Simulation summary

tetragonal Hf3TiCN3 [P4mm], +1% equibiaxial strain in (110) by DFT-PBE -> calculated band-gap energy 0.00 eV